At the r2SCAN meta-GGA level, trigonal Rh₃In₂Sn (P3̄m1) shows a D(E_F) with spin-orbit interaction of 0.64 per eV per atom. At the r²SCAN+rVV10 level, orthorhombic La₃InTe₂ (Immm) shows a D(E_F) with spin-orbit interaction of 0.30 per eV per atom. At the r2SCAN meta-GGA level, orthorhombic ScHfAl₂ (Cmmm) shows a D(E_F) with spin-orbit interaction of 0.61 per eV per atom and an atomization energy per atom with SOC of 4.72 eV/atom. According to r2SCAN meta-GGA, orthorhombic Mg₃Pt₃Zn₂ (Immm) has a D(E_F) with spin-orbit interaction of 0.26 per eV per atom and an atomization energy per atom with SOC of 3.63 eV/atom.